* ruthenium aluminide (RuAl) (Pm-3m), P on Al's site near Al on Ru's site: DFT-r2SCAN (remark: not checked against measurements; may not be converged with the cell's size) formation energy relative to that of P on Ru's site -1.38 eV